Computed values

According to EAM (force field), WMo (Cmme) (-0.75% biaxial strain in the (001) plane) has an atomic volume of 15.6 Å^3/atom.